Relaxed structures from a DFT study of Sb on Mg's site in MgZn3Se4 (P-43m)

They can include metastable forms and reference structures, such as a clean host or a free molecule. Learned potentials proposed many of the starting structures, and made any amorphous part.

A periodic cell (Mg5SbSe24Zn18, charge +3), relaxed in r2SCAN with forces of up to 0.12 eV/Å left:
48
Lattice="-5.7376 -5.7376 5.7376 -5.7376 5.7376 5.7376 -5.7376 0 -11.4751" pbc="T T T"
Zn -8.667 0.116 -8.542
Se -7.221 1.491 -7.173
Zn -8.512 -2.791 -5.834
Mg -5.745 0.003 -5.688
Zn -8.537 2.822 -5.593
Se -9.998 -4.259 -4.271
Se -12.958 -1.46 -4.251
Se -7.228 -1.489 -4.258
Se -10.006 1.444 -4.269
Zn -2.964 -0.128 -2.952
Zn -11.558 -2.791 -2.778
Zn -8.592 -0.011 -2.848
Zn -11.331 2.828 -2.806
Zn -5.737 2.843 -2.84
Se -7.216 -4.267 -1.503
Se -15.735 -1.454 -1.47
Se -9.982 -1.503 -1.481
Se -4.323 -1.458 -1.47
Se -12.906 1.49 -1.495
Se -7.222 1.471 -1.469
Se -10.011 4.295 -1.439
Zn -8.605 -2.911 -0.004
Mg -11.421 0.001 -0.016
Mg -5.793 0.001 0.012
Zn -8.605 2.855 -0.002
Se -7.199 4.293 1.434
Se -9.994 -4.267 1.499
Se -12.891 -1.46 1.464
Se -7.229 -1.505 1.477
Se -1.471 -1.451 1.461
Se -9.988 1.47 1.464
Se -4.301 1.487 1.486
Zn -5.651 -2.793 2.769
Zn -8.618 -0.012 2.844
Zn -11.473 2.841 2.835
Zn -5.868 2.831 2.799
Zn -14.244 -0.127 2.947
Se -4.254 -1.463 4.245
Se -7.219 -4.259 4.266
Se -9.986 -1.485 4.253
Se -7.201 1.446 4.259
Zn -8.67 2.827 5.58
Sb -5.736 -5.724 5.734
Mg -11.468 0.004 5.685
Mg -5.737 -0.004 5.733
Zn -8.701 -2.787 5.828
Se -9.986 1.495 7.161
Zn -8.541 0.122 8.533

A periodic cell (Mg5SbSe24Zn18, charge +1), relaxed in r2SCAN with forces of up to 0.15 eV/Å left:
48
Lattice="-5.7376 -5.7376 5.7376 -5.7376 5.7376 5.7376 -5.7376 0 -11.4751" pbc="T T T"
Se -10.01 -1.466 -7.186
Se -7.18 1.459 -7.215
Zn -8.525 -2.802 -5.76
Sb -11.467 -5.719 -5.732
Mg -11.465 0.023 -5.734
Mg -5.713 0.011 -5.734
Zn -8.532 2.823 -5.69
Se -12.914 -1.465 -4.277
Se -7.172 -1.438 -4.255
Se -9.985 1.469 -4.263
Se -9.855 -4.132 -4.132
Se -13.05 4.146 -4.143
Zn -14.281 0.037 -2.91
Zn -8.586 0.003 -2.858
Zn -2.932 -0.028 -2.926
Zn -5.732 2.867 -2.856
Zn -11.48 -2.805 -2.804
Zn -11.408 2.822 -2.812
Se -15.612 -1.591 -1.58
Se -4.273 -1.46 -1.471
Se -7.205 1.487 -1.468
Se -9.99 4.278 -1.459
Se -7.182 -4.239 -1.444
Se -9.991 -1.432 -1.443
Se -12.928 1.461 -1.448
Zn -8.598 -2.853 0.002
Mg -11.452 0.016 0.036
Mg -5.742 0.015 -0.021
Zn -8.6 2.867 0.006
Se -10.013 -4.238 1.455
Se -12.927 -1.461 1.48
Se -7.202 -1.439 1.453
Se -9.986 1.484 1.485
Se -4.266 1.469 1.458
Se -7.209 4.28 1.469
Zn -5.707 -2.806 2.815
Zn -5.783 2.834 2.825
Zn -14.265 -0.031 2.938
Zn -8.603 -0.003 2.868
Zn -2.913 0.036 2.913
Zn -11.465 2.865 2.866
Se -7.337 -4.129 4.14
Se -10.022 -1.44 4.267
Se -7.209 1.475 4.273
Mg -11.482 0.011 5.745
Zn -8.661 2.833 5.698
Zn -8.66 -2.797 5.77
Se -10.011 1.462 7.22

A periodic cell (Mg5SbSe24Zn18, charge -1), relaxed in r2SCAN with forces of up to 0.26 eV/Å left:
48
Lattice="-5.7376 -5.7376 5.7376 -5.7376 5.7376 5.7376 -5.7376 0 -11.4751" pbc="T T T"
Zn -8.561 0.047 -8.563
Se -9.841 4.072 -7.353
Se -9.961 -1.394 -7.167
Se -7.135 1.496 -7.208
Mg -11.468 0.04 -5.732
Mg -5.661 0.087 -5.704
Zn -8.517 2.846 -5.684
Zn -8.602 -2.827 -5.646
Se -7.156 -1.402 -4.273
Se -9.985 1.49 -4.254
Se -9.947 -4.176 -4.2
Se -12.901 -1.404 -4.236
Se -13.091 4.071 -4.109
Zn -11.382 -2.819 -2.852
Zn -8.566 0.02 -2.868
Zn -14.289 0.038 -2.834
Zn -11.42 2.847 -2.794
Zn -2.287 -0.646 -2.287
Se -7.183 1.529 -1.524
Se -9.996 4.306 -1.462
Se -7.23 -4.2 -1.437
Se -4.34 -1.58 -1.423
Se -9.981 -1.38 -1.445
Se -12.944 1.5 -1.406
Mg -5.712 0.065 -0.086
Mg -11.486 0.013 0.025
Zn -8.63 2.85 -0.049
Zn -8.658 -2.827 0.054
Se -7.185 -1.337 1.399
Se -4.169 1.428 1.387
Se -7.159 4.16 1.393
Se -9.956 -4.249 1.493
Se -12.953 -1.419 1.501
Se -10.007 1.485 1.462
Zn -11.403 -2.839 2.793
Zn -11.514 2.85 2.835
Zn -5.687 2.758 2.766
Zn -5.707 -2.683 2.859
Zn -8.605 0.007 2.871
Zn -14.358 0.092 2.885
Se -7.478 -3.842 3.989
Se -10.081 -1.343 4.284
Se -7.207 1.479 4.271
Sb -6.214 5.463 5.256
Zn -8.621 -2.69 5.759
Mg -11.551 0.068 5.769
Zn -8.711 2.758 5.791
Se -10.082 1.427 7.315

A periodic cell (Mg5SbSe24Zn18, charge -3), relaxed in r2SCAN with forces of up to 0.15 eV/Å left:
48
Lattice="-5.7376 -5.7376 5.7376 -5.7376 5.7376 5.7376 -5.7376 0 -11.4751" pbc="T T T"
Zn -8.304 0.01 -8.682
Se -9.547 -1.38 -7.152
Se -7.033 1.469 -7.165
Se -10.104 4.241 -7.011
Zn -8.681 2.736 -5.802
Mg -5.602 -0.015 -5.676
Zn -8.496 -2.954 -5.601
Se -10.074 1.254 -4.378
Se -12.827 4.203 -4.354
Se -9.989 -4.326 -4.297
Se -7.082 -1.485 -4.195
Se -13 -1.494 -4.034
Zn -11.459 2.742 -2.97
Zn -11.341 -2.9 -2.894
Zn -8.597 -0.018 -2.909
Zn -14.413 -0.117 -2.617
Zn -2.768 -0.022 -2.607
Se -7.202 1.514 -1.577
Se -7.249 -4.342 -1.453
Se -9.96 -1.469 -1.469
Se -10.006 4.173 -1.481
Se -4.283 -1.648 -1.408
Se -12.895 1.428 -1.426
Mg -5.555 0.173 -0.192
Zn -8.544 -2.843 -0.001
Mg -11.464 -0.066 0.006
Zn -8.604 2.782 0.02
Se -7.155 -1.22 1.088
Se -12.99 -1.524 1.408
Se -10.004 1.369 1.499
Se -7.27 4.169 1.536
Se -9.891 -4.248 1.554
Se -4.412 1.368 1.739
Zn -5.229 -2.489 2.631
Zn -11.461 -2.786 2.835
Zn -14.393 -0.034 2.825
Zn -8.568 -0.214 2.902
Zn -11.455 2.749 2.929
Zn -5.792 2.873 3.077
Se -7.092 -2.417 3.993
Se -7.261 1.343 4.34
Se -10.171 -1.461 4.388
Sb -6.985 -4.855 4.994
Mg -5.894 -0.48 5.525
Mg -11.596 -0.024 5.848
Zn -8.566 2.762 5.853
Zn -8.586 -3.129 6.106
Se -9.991 1.358 7.29

A periodic cell (Mg5SbSe24Zn18, charge -2, atomic moments summing to 0.5 μB), relaxed in r2SCAN with forces of up to 0.13 eV/Å left:
48
Lattice="-5.7376 -5.7376 5.7376 -5.7376 5.7376 5.7376 -5.7376 0 -11.4751" pbc="T T T"
Zn -8.432 -0.047 -8.653
Se -9.883 -1.376 -7.161
Se -7.106 1.438 -7.206
Se -9.955 4.109 -7.137
Mg -11.459 -0.006 -5.721
Mg -5.654 0.017 -5.705
Zn -8.533 2.792 -5.726
Zn -8.618 -2.908 -5.639
Se -7.159 -1.471 -4.267
Se -9.966 -4.293 -4.215
Se -12.903 -1.387 -4.156
Se -9.958 1.421 -4.239
Se -12.873 4.107 -4.209
Zn -11.377 -2.895 -2.868
Zn -8.556 -0.041 -2.868
Zn -11.456 2.772 -2.806
Zn -14.394 -0.064 -2.702
Zn -2.367 -0.664 -2.379
Se -7.155 1.493 -1.565
Se -9.991 -1.428 -1.452
Se -9.989 4.222 -1.451
Se -7.275 -4.233 -1.42
Se -4.335 -1.676 -1.388
Se -12.959 1.442 -1.384
Mg -5.609 0.114 -0.134
Zn -8.604 2.772 -0.058
Mg -11.487 -0.026 0.028
Zn -8.653 -2.821 0.072
Se -7.169 -1.236 1.294
Se -4.112 1.448 1.414
Se -7.129 4.061 1.382
Se -9.967 -4.281 1.493
Se -12.951 -1.465 1.487
Se -10.023 1.458 1.463
Zn -11.389 -2.816 2.802
Zn -5.648 -2.558 2.825
Zn -14.363 0.015 2.895
Zn -8.601 -0.002 2.874
Zn -11.53 2.801 2.874
Zn -5.596 2.765 2.864
Se -7.66 -3.359 3.794
Se -10.174 -1.244 4.305
Se -7.186 1.442 4.28
Sb -6.479 -5.375 5.004
Zn -8.644 -2.579 5.81
Mg -11.597 0.119 5.862
Zn -8.598 2.75 5.879
Se -10.056 1.447 7.37

A periodic cell (Mg5SbSe24Zn18, atomic moments summing to 0.5 μB), relaxed in r2SCAN:
48
Lattice="-5.7376 -5.7376 5.7376 -5.7376 5.7376 5.7376 -5.7376 0 -11.4751" pbc="T T T"
Se -7.185 1.471 -7.25
Se -10.014 -1.479 -7.183
Se -10.034 4.293 -7.163
Zn -8.487 -2.812 -5.799
Mg -5.707 0.022 -5.793
Zn -8.606 2.881 -5.802
Mg -11.479 -0.002 -5.722
Sb -11.899 -5.285 -5.3
Se -12.934 -1.475 -4.263
Se -7.126 -1.432 -4.286
Se -9.947 1.437 -4.301
Se -9.729 -4.098 -4.111
Se -13.075 4.008 -4.113
Zn -2.894 -0.054 -2.983
Zn -8.561 -0.015 -2.885
Zn -11.432 -2.827 -2.848
Zn -14.358 -0.054 -2.823
Zn -11.384 2.748 -2.838
Se -7.152 -4.256 -1.455
Se -4.231 -1.469 -1.484
Se -12.907 1.419 -1.453
Se -7.176 1.471 -1.496
Se -9.979 4.249 -1.488
Se -9.969 -1.42 -1.448
Zn -8.569 -2.845 -0.025
Mg -11.447 -0.005 0.041
Mg -5.693 0.032 -0.036
Zn -8.584 2.843 -0.019
Se -9.997 -4.25 1.404
Se -7.173 -1.422 1.411
Se -4.23 1.48 1.446
Se -7.182 4.228 1.442
Se -12.921 -1.5 1.45
Se -9.981 1.478 1.47
Zn -11.451 -2.877 2.845
Zn -5.656 -2.81 2.758
Zn -8.585 -0.01 2.847
Zn -14.236 -0.062 2.912
Zn -2.88 -0.013 2.873
Zn -11.446 2.874 2.86
Zn -5.669 2.891 2.884
Se -7.343 -4.097 3.997
Se -10.021 -1.438 4.236
Se -7.165 1.442 4.228
Zn -8.606 -2.824 5.704
Mg -11.473 -0.013 5.742
Zn -8.619 2.768 5.663
Se -9.987 1.419 7.195

A periodic cell (Mg5SbSe24Zn18, charge +2, atomic moments summing to 0.7 μB), relaxed in r2SCAN:
48
Lattice="-5.7376 -5.7376 5.7376 -5.7376 5.7376 5.7376 -5.7376 0 -11.4751" pbc="T T T"
Se -7.276 -1.534 -9.93
Se -7.209 1.47 -7.191
Zn -8.526 -2.797 -5.798
Mg -5.733 0 -5.714
Zn -8.54 2.833 -5.649
Se -7.207 -1.467 -4.258
Se -9.997 1.456 -4.277
Se -9.928 -4.195 -4.203
Zn -2.942 -0.075 -2.945
Zn -8.597 -0.005 -2.856
Zn -14.274 0.075 -2.936
Zn -5.739 2.855 -2.854
Zn -11.53 -2.813 -2.798
Zn -11.378 2.812 -2.814
Se -7.204 -4.254 -1.477
Se -9.996 -1.476 -1.473
Se -4.294 -1.459 -1.477
Se -12.924 1.471 -1.469
Se -7.217 1.475 -1.474
Se -10.008 4.278 -1.456
Zn -8.606 -2.877 -0.005
Mg -11.44 0.001 0.005
Mg -5.772 0 -0.011
Zn -8.605 2.858 -0.004
Se -7.202 4.277 1.45
Se -10.006 -4.254 1.471
Se -12.917 -1.457 1.473
Se -7.217 -1.477 1.466
Se -9.993 1.475 1.467
Se -4.286 1.468 1.463
Zn -5.68 -2.808 2.791
Zn -5.827 2.813 2.808
Zn -11.471 2.854 2.847
Zn -14.27 -0.072 2.94
Zn -8.614 -0.007 2.85
Zn -2.933 0.076 2.927
Se -7.283 -4.194 4.195
Se -10.004 -1.466 4.254
Se -4.271 -1.469 4.266
Se -7.212 1.455 4.268
Zn -8.665 2.834 5.642
Sb -5.737 -5.733 5.734
Mg -11.478 0.001 5.71
Mg -5.737 0.007 5.734
Zn -8.684 -2.801 5.792
Se -7.201 -1.473 7.202
Se -9.999 1.473 7.185
Se -9.929 -1.536 9.925

A periodic cell (Mg5SbSe24Zn18, charge -2, atomic moments summing to 0.5 μB), relaxed in r2SCAN with forces of up to 0.14 eV/Å left:
48
Lattice="-5.7376 -5.7376 5.7376 -5.7376 5.7376 5.7376 -5.7376 0 -11.4751" pbc="T T T"
Se -7.218 1.457 -7.327
Se -9.893 -1.415 -7.202
Se -10.047 4.215 -7.16
Mg -5.839 -0.076 -5.898
Zn -8.631 2.814 -5.818
Zn -8.587 -2.875 -5.696
Se -4.448 1.43 -4.487
Se -9.988 1.404 -4.297
Se -12.862 4.137 -4.277
Se -7.162 -1.479 -4.248
Se -9.811 -4.25 -4.09
Zn -3.079 -0.158 -3.029
Zn -11.421 -2.869 -2.901
Zn -8.597 -0.024 -2.888
Zn -11.524 2.728 -2.883
Zn -14.373 -0.151 -2.83
Se -10.018 -1.436 -1.475
Se -7.192 1.473 -1.538
Se -10.02 4.156 -1.485
Se -7.227 -4.287 -1.416
Se -4.286 -1.558 -1.444
Se -12.989 1.396 -1.437
Mg -5.764 0.001 -0.057
Zn -8.618 -2.812 0.026
Mg -11.5 -0.023 0.013
Zn -8.607 2.781 -0.012
Se -12.953 -1.525 1.438
Se -7.207 -1.404 1.383
Se -4.267 1.42 1.427
Se -10.044 1.442 1.471
Se -7.237 4.173 1.462
Zn -2.787 -0.085 2.72
Zn -11.423 -2.86 2.824
Zn -8.623 -0.085 2.817
Zn -14.28 -0.115 2.938
Zn -11.494 2.809 2.902
Zn -5.677 2.813 2.905
Zn -5.312 -3.407 3.411
Se -7.857 -3.876 3.495
Se -7.222 1.406 4.233
Se -10.088 -1.416 4.294
Sb -6.121 -4.699 5.479
Zn -8.517 -3.023 5.706
Mg -5.736 -0.039 5.697
Mg -11.534 -0.004 5.801
Zn -8.543 2.805 5.786
Se -7.19 -1.491 7.184
Se -9.954 1.373 7.211

A periodic cell (Mg5SbSe24Zn18, charge -2, atomic moments summing to 0.5 μB), relaxed in r2SCAN with forces of up to 0.12 eV/Å left:
48
Lattice="-5.7376 -5.7376 5.7376 -5.7376 5.7376 5.7376 -5.7376 0 -11.4751" pbc="T T T"
Se -7.251 1.463 -7.301
Se -9.969 -1.444 -7.193
Se -10.071 4.237 -7.124
Mg -5.878 -0.093 -5.904
Zn -8.64 2.839 -5.798
Zn -8.65 -2.887 -5.676
Se -4.489 1.418 -4.503
Se -10 1.435 -4.273
Se -12.878 4.241 -4.318
Se -7.197 -1.493 -4.248
Se -12.931 -1.393 -4.177
Se -9.878 -4.235 -4.063
Zn -3.092 -0.233 -3.12
Zn -8.602 -0.011 -2.881
Zn -11.555 2.804 -2.912
Zn -11.436 -2.829 -2.836
Zn -14.419 -0.078 -2.755
Se -4.294 -1.569 -1.468
Se -7.185 1.461 -1.527
Se -10.024 4.171 -1.479
Se -7.225 -4.287 -1.405
Se -9.984 -1.422 -1.425
Se -12.993 1.459 -1.423
Mg -5.724 0.008 -0.061
Mg -11.516 -0.003 0.011
Zn -8.61 2.775 -0.025
Zn -8.613 -2.848 0.069
Se -7.152 -1.422 1.428
Se -7.207 4.149 1.427
Se -12.951 -1.506 1.462
Se -10.02 1.423 1.478
Se -4.29 1.419 1.469
Zn -2.835 -0.092 2.772
Zn -11.407 -2.848 2.854
Zn -14.303 -0.088 2.94
Zn -8.617 -0.086 2.874
Zn -11.5 2.793 2.888
Zn -5.676 2.825 2.931
Zn -5.662 -3.104 3.06
Se -7.974 -3.944 3.465
Se -10.026 -1.457 4.334
Se -7.224 1.427 4.262
Sb -6.134 -4.589 5.365
Mg -5.749 -0.019 5.738
Mg -11.489 -0.009 5.779
Zn -8.55 2.83 5.8
Zn -8.328 -3.143 5.901
Se -9.983 1.417 7.231

A periodic cell (Mg11SbSe48Zn36, charge +3), relaxed in r2SCAN:
96
Lattice="5.7376 11.4751 5.7376 5.7376 5.7376 -11.4751 -5.7376 11.4751 -5.7376" pbc="T T T"
Zn 0.144 14.256 -14.248
Se 1.484 15.745 -12.908
Zn -2.832 14.378 -11.493
Zn 2.861 20.064 -11.459
Zn 2.774 8.702 -11.351
Zn 2.902 14.33 -11.43
Mg 0.004 17.216 -11.442
Se 4.27 10.038 -10.002
Se 1.469 12.937 -10.008
Se -1.464 15.741 -10
Se 4.275 15.762 -9.997
Se 1.471 18.685 -10.002
Se 4.268 21.465 -10.009
Zn -2.789 11.598 -8.704
Zn -0.017 8.638 -8.568
Zn 2.861 11.509 -8.572
Zn 5.717 14.344 -8.612
Zn 0.042 14.372 -8.617
Zn 2.859 17.215 -8.605
Zn 5.715 20.066 -8.6
Zn 2.877 22.928 -8.621
Zn 2.775 5.865 -8.524
Zn 5.627 8.695 -8.516
Se 4.266 7.209 -7.178
Se 1.478 10.004 -7.206
Se 7.227 9.987 -7.225
Se -1.436 12.941 -7.216
Se 4.284 12.949 -7.196
Se 1.476 15.754 -7.195
Se 7.186 15.754 -7.194
Se 4.254 18.69 -7.203
Se 1.476 21.485 -7.223
Se 7.215 21.46 -7.215
Se 4.272 24.433 -7.239
Zn 8.536 14.264 -5.854
Zn -2.765 14.444 -5.872
Zn 2.847 20.084 -5.76
Zn 2.863 8.638 -5.699
Mg 0.04 11.48 -5.739
Mg 5.756 11.474 -5.74
Zn 2.87 14.342 -5.744
Mg 0.004 17.213 -5.726
Mg 5.689 17.218 -5.737
Mg 5.732 22.945 -5.737
Zn -2.772 8.516 -5.599
Se 1.473 7.2 -4.273
Se -1.425 10.004 -4.264
Se 4.286 10.018 -4.266
Se -4.251 12.947 -4.26
Se 1.478 12.951 -4.272
Se 7.241 12.965 -4.269
Se -1.483 15.723 -4.26
Se 4.256 15.749 -4.266
Se 10.018 15.742 -4.269
Se 7.159 18.691 -4.268
Se 4.238 21.474 -4.256
Se 1.472 18.703 -4.238
Zn 0.113 2.949 -2.962
Zn 2.91 5.776 -2.879
Zn 5.737 8.604 -2.873
Zn 2.877 11.483 -2.885
Zn 0.018 14.327 -2.883
Zn 5.718 14.347 -2.896
Zn 2.854 17.19 -2.865
Zn -0.114 20.001 -2.942
Zn -2.835 5.731 -2.837
Zn 0.049 8.592 -2.839
Zn -2.759 11.351 -2.773
Se 1.472 4.301 -1.479
Se -1.464 7.218 -1.467
Se 4.285 7.215 -1.456
Se 1.483 10.027 -1.471
Se -1.48 12.958 -1.485
Se 4.275 12.955 -1.486
Se 1.467 15.726 -1.474
Se 7.221 15.738 -1.504
Se -1.462 18.644 -1.465
Se 4.237 18.692 -1.468
Se 1.47 21.48 -1.457
Mg 5.742 11.479 -0.054
Sb 0.002 0.018 0.002
Mg 0.012 5.775 0.007
Zn 2.863 8.609 -0.027
Mg 0.002 11.479 -0.004
Zn 2.876 14.329 -0.025
Mg 0.002 17.159 0
Mg 5.74 17.207 -0.005
Se 4.284 10.015 1.442
Se 7.209 12.95 1.418
Se 1.481 7.232 1.476
Se 1.484 12.958 1.481
Se 4.259 15.722 1.476
Se 1.471 18.636 1.468
Zn 2.848 5.737 2.841
Zn 2.769 11.347 2.763
Se 4.254 12.949 4.255

A periodic cell (Mg11SbSe48Zn36, charge +1), relaxed in r2SCAN:
96
Lattice="5.7376 11.4751 5.7376 5.7376 5.7376 -11.4751 -5.7376 11.4751 -5.7376" pbc="T T T"
Zn 0.043 14.292 -14.274
Se 1.475 15.747 -12.929
Mg 0.005 11.475 -11.475
Zn -2.864 14.346 -11.471
Zn 2.874 14.334 -11.466
Mg 0.001 17.21 -11.458
Zn 2.871 20.082 -11.457
Zn 2.823 8.668 -11.425
Se 4.273 10.024 -9.999
Se 1.47 12.94 -10.012
Se -1.47 15.74 -10.003
Se 4.271 15.738 -10.008
Se 1.47 18.681 -10.004
Se 4.273 21.487 -10.003
Zn -2.799 11.521 -8.662
Zn 0.004 8.609 -8.602
Zn 2.861 11.487 -8.6
Zn 0.014 14.345 -8.619
Zn 5.726 14.333 -8.611
Zn 2.87 17.204 -8.615
Zn 5.726 20.075 -8.607
Zn 2.862 22.938 -8.608
Zn 2.813 5.783 -8.536
Zn 5.698 8.667 -8.541
Se 4.272 7.209 -7.188
Se 1.474 10.002 -7.21
Se 7.214 10.026 -7.181
Se -1.449 12.948 -7.204
Se 4.269 12.941 -7.205
Se 1.477 15.735 -7.216
Se 7.197 15.739 -7.207
Se 4.271 18.673 -7.211
Se 1.466 21.477 -7.208
Se 7.196 21.488 -7.213
Se 4.258 24.402 -7.189
Zn 8.549 14.288 -5.77
Zn -2.802 14.407 -5.779
Mg 0.017 17.211 -5.759
Zn 2.874 20.078 -5.757
Mg 0.001 5.737 -5.733
Zn -2.799 8.553 -5.695
Zn 2.858 8.607 -5.725
Sb -5.73 11.468 -5.729
Mg 0.019 11.472 -5.738
Mg 5.718 11.473 -5.722
Zn 2.868 14.338 -5.742
Mg 5.73 17.209 -5.736
Se 1.466 7.203 -4.269
Se -1.452 10.009 -4.264
Se 4.26 9.998 -4.262
Se 1.473 12.943 -4.269
Se 7.185 12.931 -4.255
Se 4.268 15.739 -4.272
Se -1.441 15.764 -4.263
Se 1.482 18.669 -4.29
Se 7.203 18.681 -4.269
Se 4.286 21.47 -4.286
Se -4.152 13.071 -4.155
Se 9.886 15.63 -4.139
Zn 0.05 2.93 -2.915
Zn -2.859 5.73 -2.86
Zn 2.877 5.75 -2.878
Zn 0.011 8.596 -2.865
Zn 5.734 8.601 -2.871
Zn 2.861 11.466 -2.869
Zn 0.019 14.345 -2.867
Zn 5.718 14.34 -2.863
Zn 2.867 17.2 -2.876
Zn -0.033 20.026 -2.926
Zn -2.809 11.442 -2.812
Se 1.599 21.368 -1.589
Se 1.478 4.287 -1.467
Se -1.469 7.207 -1.471
Se 4.272 7.204 -1.47
Se 1.468 10.001 -1.468
Se 4.264 12.935 -1.467
Se -1.45 12.957 -1.452
Se 1.473 15.749 -1.465
Se 7.189 15.732 -1.452
Se -1.468 18.676 -1.468
Se 4.287 18.664 -1.48
Mg 0.002 5.754 0.001
Zn 2.864 8.595 -0.013
Mg 0.002 11.464 0.001
Mg 5.739 11.471 -0.008
Zn 2.869 14.338 -0.011
Mg 0.005 17.209 0.004
Se 1.472 7.208 1.471
Se 4.268 10.002 1.46
Se 1.458 12.948 1.457
Se 7.207 12.943 1.465
Se 4.263 15.75 1.458
Se 1.475 18.68 1.475
Zn 2.819 11.433 2.82
Zn 2.863 5.732 2.861
Se 4.165 13.061 4.164

A periodic cell (Mg11SbSe48Zn36, charge -1), relaxed in r2SCAN:
96
Lattice="5.7376 11.4751 5.7376 5.7376 5.7376 -11.4751 -5.7376 11.4751 -5.7376" pbc="T T T"
Zn 0.025 14.331 -14.298
Se 1.488 15.759 -12.95
Zn 2.855 8.73 -11.458
Mg -0.016 11.501 -11.475
Zn 2.864 14.342 -11.488
Mg 0.005 17.209 -11.483
Zn 2.893 20.099 -11.466
Se 4.283 10.026 -9.957
Se 1.468 12.942 -10.01
Se -1.462 15.73 -10.023
Se 4.269 15.735 -10.03
Se 1.481 18.676 -10.014
Se 4.282 21.488 -9.988
Zn 5.815 20.038 -8.683
Zn 2.844 5.768 -8.556
Zn 5.82 8.605 -8.61
Zn -2.818 11.506 -8.631
Zn 2.845 11.464 -8.597
Zn -0.005 14.328 -8.609
Zn 5.688 14.291 -8.642
Zn 2.893 17.205 -8.613
Zn 0.013 20.072 -8.615
Zn 2.873 22.906 -8.574
Se 4.286 7.221 -7.207
Se 1.453 9.993 -7.201
Se 7.216 10.035 -7.167
Se 4.234 12.921 -7.198
Se -1.468 12.958 -7.189
Se 7.112 15.612 -7.156
Se 1.486 15.719 -7.234
Se 4.302 18.678 -7.235
Se 1.463 21.459 -7.18
Se 7.149 21.543 -7.222
Se 4.243 24.415 -7.184
Mg 0.002 5.764 -5.754
Mg 0.007 17.179 -5.791
Zn 2.896 20.052 -5.762
Zn -2.822 8.594 -5.713
Zn 2.866 8.59 -5.743
Mg 5.685 11.442 -5.731
Mg -0.006 11.472 -5.731
Zn 8.491 14.202 -5.691
Zn -2.871 14.341 -5.653
Zn 2.86 14.334 -5.724
Mg 5.751 17.22 -5.745
Se 1.466 7.205 -4.269
Se -1.475 10.022 -4.25
Se 4.241 9.981 -4.252
Se 1.462 12.939 -4.255
Se 4.297 15.721 -4.276
Se -1.428 15.772 -4.258
Se 1.539 18.57 -4.349
Se 7.234 18.693 -4.29
Se 4.285 21.479 -4.299
Se 7.127 12.833 -4.2
Se -4.239 12.975 -4.238
Se 9.81 15.561 -4.114
Zn 0.047 19.938 -2.986
Zn 0.023 2.997 -2.879
Zn 2.88 5.728 -2.894
Zn -0.013 8.605 -2.874
Zn -2.869 11.562 -2.868
Zn -2.861 17.201 -2.861
Zn 2.904 17.17 -2.867
Zn 5.745 20.077 -2.897
Zn 2.865 11.469 -2.843
Zn 5.715 14.315 -2.842
Zn 0.011 14.364 -2.843
Se 1.626 21.297 -1.668
Se 1.522 4.292 -1.451
Se -1.473 7.197 -1.474
Se 4.279 7.184 -1.503
Se 1.446 9.998 -1.469
Se 7.177 15.742 -1.453
Se 1.491 15.752 -1.456
Se -1.467 18.672 -1.468
Se 4.293 18.679 -1.496
Se 4.243 12.941 -1.435
Se -1.435 12.956 -1.436
Mg -0.011 5.713 -0.01
Zn 2.833 8.553 -0.049
Mg 0.044 11.518 0.043
Mg 5.733 11.482 0.014
Zn 8.579 14.339 0.007
Mg 0.001 17.207 -0.001
Zn 2.793 14.299 0.078
Se 4.322 9.873 1.372
Se 4.258 15.804 1.411
Se 1.459 7.177 1.459
Se 1.526 12.862 1.525
Se 7.187 12.957 1.497
Se 1.463 18.702 1.462
Zn 2.861 17.208 2.857
Zn 3.448 10.777 3.446
Se 4.014 13.291 4.01
Sb 5.266 11.16 5.264
